First-principles data

| formula | symmetry | theory | mean atomic volume [Å3/atom] |
|---|---|---|---|
| monoclinic Ni3PtGe4 | Pm, monoclinic | PBEsol | 13.9 |